When a 2D form of MoTiTe₄ (-2% uniaxial strain along a shortest lattice vector) is calculated with DFT-PBEsol, the mean density of states in a window of roughly ±0.2 eV centred on EF is 0.605 states/eV per atom, the ΔE vs. the undeformed cell is 3.769 meV/atom and the in-plane uniaxial stress (+ tensile, − compressive) is -1.819 N/m.

When Cu₃LaBa₂O₇ [#47] (+0.8% biaxial strain in the (001) plane) is calculated with DFT-PBEsol, the d_max from O to its first coordination shell is 1.988 Å and the εzz (z normal to the (001) plane) is -0.634 %.

We ran SCAN on a 2D form of PtZrS₄ and found that its electron affinity is 5.12 eV.

We ran DFT-PBE on In₂Sc₂YN₅ [#44] (+0.5% uniaxial strain along [100]) and found that its ΔE vs. the undeformed cell is 0.318 meV/atom and its uniaxial stress (+ tensile, − compressive) is 1.476 GPa.

When Zr₂S₃Te [#31] (-3% biaxial strain in the (010) plane) is calculated with DFT (LDA) (remark: doubtful), the mean density of states in a window of roughly ±0.4 eV centred on EF is 0.433 states/eV per atom.

We ran GFN1-xTB (tight binding) on Ti5C2N3 [R-3m] (-1% biaxial strain in the (0001) plane) and found that its ΔE vs. the undeformed cell is 2.326 meV/atom and its average in-plane stress (tensile positive) is -4.544 GPa.

When NiRh₅Ti₄ [#123] is calculated with DFT-r2SCAN, the mean density of states in a window of roughly ±0.2 eV centred on EF is 0.849 states/eV per atom and the near-EF spin polarization is -21.24 %.

When SnCsI₂Br perovskite [#123] is calculated with r2SCAN+D3(BJ), the reciprocal of the direction-averaged inverse hole effective mass is 0.038 m_e.